DFT results

1. CsLiZnTe<sub>2</sub> in No. 119, (001) facet: r2SCAN+rVV10 VBM depth below vacuum 2.53 eV
2. MgHgTe<sub>2</sub> in No. 122, (110) facet: r²SCAN VBM depth below vacuum 5.61 eV